* perovskite DyVO3: DFT (r2SCAN) bulk modulus 203 GPa
* CuMn3Br8 in C2/m, No. 12: r2SCAN+U+rVV10 bulk modulus 22 GPa
* beta-CdC2O4: DFT (r2SCAN) bulk modulus 53 GPa
* Cu2CdO4 in I41/a, No. 88: r2SCAN+U bulk modulus 149 GPa
* Ba2ZnN2 in I4/mmm, No. 139: DFT (r2SCAN) bulk modulus 58 GPa
* Ba3Gd2O7 in I4/mmm, No. 139: DFT (r2SCAN) bulk modulus 95 GPa
* Co7Ge in Cmmm, No. 65: DFT (r2SCAN) bulk modulus 192 GPa
* Li4Zn3Ga in P-4m2: DFT (r2SCAN) bulk modulus 49 GPa
* AgCuZnSiTe4 in I-4, No. 82: DFT (r2SCAN) bulk modulus 52 GPa
* hexagonal Ni2Si: DFT (PBEsol) bulk modulus 228 GPa [observed: Ni2Si (Pbnm, Pnma): bulk modulus = 147 GPa (third-order Birch-Murnaghan fit to 75 GPa, X-ray diffraction)]
* Zr3NiO in Cmcm, No. 63: DFT (r2SCAN) bulk modulus 162 GPa
* Y3Mg5 in Cmmm, No. 65: DFT (r2SCAN) bulk modulus 42 GPa
* Ho6ErS8 in Fm-3m, No. 225: DFT (r2SCAN) bulk modulus 91 GPa
* BiOS in Cmce, No. 64: r2SCAN+rVV10 bulk modulus 99 GPa
* Cu2NiGeO5 in C2/m: r2SCAN+U bulk modulus 125 GPa
* MgAlCrS4 in Imma, No. 74: r2SCAN+rVV10 bulk modulus 90 GPa
* Ni2AlGe3 in C2221, No. 20: DFT (r2SCAN) bulk modulus 134 GPa
* TaOsTe4 in Pmn21: r2SCAN+rVV10 bulk modulus 43 GPa
* Zn3In2Te6 in R3, No. 146: r2SCAN+U bulk modulus 34 GPa
* Sc3MgRu2 in P4/mmm, No. 123: DFT (r2SCAN) bulk modulus 85 GPa
* Ba2As in I4/mmm, No. 139: r2SCAN+rVV10 bulk modulus 29 GPa
* La2MgIn8 in P4/mmm, No. 123: DFT (r2SCAN) bulk modulus 50 GPa
* RbZnBr3 in Cmc21, No. 36: r2SCAN+rVV10 bulk modulus 13 GPa
* TmBO3 in Ama2: DFT (r2SCAN) bulk modulus 131 GPa
* Mg3ZnS4 in P-43m: r2SCAN+rVV10 bulk modulus 65 GPa
* LiLa2NbO6 in P21/c, No. 14: DFT (r2SCAN) bulk modulus 103 GPa
* K2NdAs5O15 in Cc: DFT (r2SCAN) bulk modulus 32 GPa
* Ca2LaSi4 in Immm: DFT (r2SCAN) bulk modulus 69 GPa
* As2Se3 in R-3m: r2SCAN+D4 bulk modulus 38 GPa [observed: As2Se3 (amorphous): bulk modulus = 14 GPa (adiabatic)]
* Ba2YF7 in C2/c: DFT (r2SCAN) bulk modulus 82 GPa
* Y5Ir2O12 in C2/m: DFT (r2SCAN) bulk modulus 164 GPa
* YRhIn5 in P4/mmm: DFT (r2SCAN) bulk modulus 79 GPa